| Formula | System | Theory | Remark | Result |
|---|---|---|---|---|
| clean TiN(100) | reaction HfCl4 → HfCl3* + Cl* at a full inhibitor layer of bis(dimethylamino)dimethylsilane (bound by SiMe2(NMe2)2 → SiC4H12N* + C2H6N*; 1.1 per nm²), in-plane cell area 1.78 nm² | rev-vdW-DF2//r²SCAN+rVV10 | not checked against measurements; its electronic state is in doubt | barrier height measured from the adsorbed state 0.65 eV |
| bare C54-TiSi2(001) | C atom (in C2H6In; bonded to 3 H and In) of reacted InMe3 (split into C2H6In (on Si and Ti) and CH3 (on Si)), coverage 0.64 per nm² | r²SCAN ΔSCF on r²SCAN+rVV10 geometries | its lab check passed, but had no case like this; the thin slab distorts; the surface is metastable, as it has a lower form; other products may be lower | C 1s binding energy (referenced to the Fermi level, calibrated to one measured line) 284.12 eV |